Simulation summary

r2SCAN+rVV10 with HSE06 band edges predicts that S vacancy in BiInTeS2 [P21/m] (site 2e at 0.9 0.25 0.57) (remark: further charges may be stable) has a (2+/0) thermodynamic transition level above the valence band edge of 1.15 eV and a (2+/0) thermodynamic transition level below the conduction band edge of 0.46 eV.
DFT-HSE06 predicts that the Bi vacancy in pentabismuth heptaoxide nitrate [P2₁/c] (on the 4e position, fractional coordinates 0.3, 0.56, 0.41) has a (2+/+) thermodynamic transition level above the valence band edge of 0.80 eV, a (2+/+) thermodynamic transition level below the conduction band edge of 3.11 eV, a (+/0) thermodynamic transition level above the valence band edge of 1.30 eV, a donor ionization energy (+/0) of 2.61 eV, an acceptor ionization energy (0/-) of 1.79 eV and a (0/-) thermodynamic transition level below the conduction band edge of 2.12 eV.
r2SCAN+rVV10 with HSE06 band edges predicts that Zn on the In site in ZnInGeAs₃ [Cm] has an acceptor ionization energy (0/-) of 0.05 eV and a (0/-) thermodynamic transition level below the conduction band edge of 0.26 eV.
DFT-HSE06 predicts that Al on C's site in Y4C7 [P21/c] (site 4e at 0.3 0.65 0.24) has an acceptor ionization energy (0/-) of 0.21 eV and a (0/-) thermodynamic transition level below the conduction band edge of 0.97 eV.